crystal, space group, method, remark, result
orthorhombic RbBF4 (rubidium tetrafluoroborate), Pnma, DFT-r2SCAN, -, avg. Bader charge (Rb) 0.94 e; avg. Bader charge (B) 2.52 e; avg. Bader charge (F) -0.86 e
monoclinic NpIn2Cl4F2, C2/m, r2SCAN+rVV10 shifted to the HSE06 gap, -, index of refraction at 589 nm for light polarized 47° from the c-axis 2.00; refractive index nb at 589 nm 2.12; refractive index at 589 nm in a direction 37° from the a axis 2.18
cubic Ga6Pd7Zr4, Im-3m, DFT-r2SCAN, -, N(EF) 0.51 per eV per atom
orthorhombic AlAu6Sc5, Immm, DFT-r2SCAN, -, shortest Au–Al bond length 2.69 angstrom; shortest Sc–Au bond length 2.83 angstrom
monoclinic LaBa2NaS4, P2/m, r2SCAN+rVV10 shifted to the HSE06 gap, -, static refractive index n(0) 2.19; high-frequency relative permittivity 4.78; real part of the complex refractive index at 589 nm 2.31; Δn(λ → ∞) 0.072; birefringence Δn at 589 nm 0.090; optical absorption edge at 1 μm⁻¹ (direct transitions only) 3.07 eV
hexagonal ordered Hf0.5Zr0.5As0.5P0.5, P63mc, DFT-r2SCAN, -, EFG tensor eigenvalue Vzz for Hf -7.42 ×10²¹ V/m²; hafnium electric field gradient (EFG) asymmetry parameter 0.00; absolute value of the nuclear quadrupole coupling constant of hafnium 604 MHz; highest-frequency Hf NQR line 130 MHz; EFG tensor eigenvalue Vzz for Zr -2.81 ×10²¹ V/m²; zirconium electric field gradient (EFG) asymmetry parameter 0.00
orthorhombic CoZr3C, Cmcm, DFT-r2SCAN, -, "ħω_p 2.31 eV; √⟨v_F²⟩ 2.23 ×10⁵ m/s; ρλ 22.4 ×10⁻¹⁶ Ω m²; ωp,min 1.76 eV; largest intraband plasma frequency 3.07 eV; resistivity scaling figure of merit ρλ for the best axis 13.1 ×10⁻¹⁶ Ω m²"
trigonal Hf2YN3, P-3m1, DFT-r2SCAN, -, interband imaginary permittivity ε″ at 3 eV 0.52; interband imaginary permittivity ε″ at 5 eV 3.9
rhombohedral Bi3S4, R-3m, r2SCAN+rVV10, -, "ħω_p 2.95 eV; √⟨v_F²⟩ 5.15 ×10⁵ m/s; ρλ 31.9 ×10⁻¹⁶ Ω m²; ωp,min 0.99 eV; largest intraband plasma frequency 3.54 eV; resistivity scaling figure of merit ρλ for the best axis 22.6 ×10⁻¹⁶ Ω m²"
monoclinic MoNdBO6, P21/c, DFT-r2SCAN, -, bulk modulus K 85 GPa
orthorhombic InScS3, Cmc21, r2SCAN+rVV10, -, hole mass along the b-axis 0.35 m_e; effective mass of holes in the c direction 1.5 m_e; effective hole mass parallel to a 1.5 m_e
BiPd2Se3, P-3m1, DFT-r2SCAN, "metallic, and in good metals electrons carry most of the heat", Pugh's ductility index (B/G) 2.93; P-wave velocity VP 3.20 km s⁻¹; speed of sound (transverse waves) 1.55 km s⁻¹; mean sound speed 1.74 km s⁻¹; Debye temperature TD 184 K; minimum lattice thermal conductivity 0.44 W/m-K
orthorhombic AuNa3Ge4, Pmmn, DFT-r2SCAN, -, Au 5d contribution to N(EF) in states per eV per Au atom 0.010; Ge 4s contribution to N(EF) in states per eV per Ge atom 0.009; Ge 4p contribution to N(EF) in states per eV per Ge atom 0.077
monoclinic MnTa2O6 (manganese tantalate), P2/c, r2SCAN+U, -, shortest Ta–O bond length 1.84 angstrom; shortest Mn–O bond length 2.10 angstrom
tetragonal BiAg2BaP, P4/nmm, r2SCAN+rVV10, -, optical reflectivity R at 450 nm 44 %; optical reflectivity R at 550 nm 36 %; optical reflectivity R at 633 nm 31 %; optical reflectivity R at 650 nm 31 %
tetragonal Sr(NH2)2 (strontium amide), I41/amd, GW (G0W0 from r2SCAN), -, theoretical band gap 5.22 eV
Ti2NbMo3, Cmmm, DFT-r2SCAN, -, Ti 3d contribution to N(EF) in states per eV per Ti atom 1.23; Nb 4d contribution to N(EF) in states per eV per Nb atom 0.69; Mo 4d contribution to N(EF) in states per eV per Mo atom 1.35
rhombohedral Cu3FeCmTi3O12, R-3, r2SCAN+U shifted to the HSE06 gap, -, optical absorption edge at 1 μm⁻¹ (direct transitions only) 2.97 eV; theoretical absorption onset energy minus bandgap 0.16 eV; optical absorption edge at 10 μm⁻¹ (direct transitions only) 3.30 eV; direct-transition absorption coefficient α(589 nm) 0.00 per μm; ideal solar cell efficiency for a 0.5 μm thick absorber with direct absorption only 4.9 %
Cu2FeZr3S8, R-3m, DFT-r2SCAN, -, V/N 19.8 Å^3/atom
orthorhombic AcRb2F6, Immm, DFT-r2SCAN, -, enthalpy of formation -3.27 eV atom⁻¹
tetragonal Ir3Zr2Sc, P4/mmm, DFT-r2SCAN, -, absolute value of the nuclear quadrupole coupling constant of zirconium 13.1 MHz; highest-frequency Zr NQR line 3.92 MHz
Y4PtZn2Al, R-3m, DFT-r2SCAN, -, enthalpy of formation -0.65 eV atom⁻¹
HfFeNi4, F-43m, DFT-r2SCAN, -, unscreened Drude plasma energy 2.90 eV; energy of the lowest-lying plasmon 9.48 eV; localized surface plasmon resonance quality factor −ε1/ε2 at 633 nm 0.56; solar absorptance αs (opaque) 34 %; visible light transmittance of a 10 nm film 24 %; average interband ε₂ between 800 and 2500 nm 67
monoclinic TlLuC2O6, C2/c, DFT-r2SCAN, -, EFG tensor eigenvalue Vzz for Tl 6.43 ×10²¹ V/m²; thallium electric field gradient (EFG) asymmetry parameter 0.02; EFG tensor eigenvalue Vzz for Lu -3.79 ×10²¹ V/m²; lutetium electric field gradient (EFG) asymmetry parameter 0.54; absolute value of the nuclear quadrupole coupling constant of lutetium 320 MHz; highest-frequency Lu NQR line 66.4 MHz